DFT results

[rVV10] W2SeTe3 (space group P3m1), As substituting for Te (site 1 of 3), 16.7% As: mean distance from the doped site to its 3 nearest neighbours = 2.567 Å, change in volume per atom = -3.477 %
[PBE] hP12-WB₂, Cl_B defect (site 3 of 3), doped with 4.17% chlorine: mean distance from the doped site to its 3 nearest neighbours = 2.525 Å, change in volume per atom = 16.18 %